Calculated properties

PBEsol on HSE06 geometries run on hexagonal La2O3 (P-3m1, no. 164), Sn incorporated on the La sublattice, charge -2, spin 1/2, about C1 symmetry, nucleus: La with 7 O at 2.34 to 3.04 Å, 3.67 Å from the atom with the most spin (remark: this charge is never the stable one; the isotropic part lacks core polarization) finished: isotropic hyperfine constant a_iso of ¹³⁹La = 25.0 MHz, anisotropic ¹³⁹La hyperfine coupling constant b (A∥ = a + 2b) = 5.24 MHz